DFT results

| formula | symmetry | method | m_e* [mₑ] |
|---|---|---|---|
| trigonal Ag₂PbC₂O₆ | P3̄ | mBEEF | 1.23 |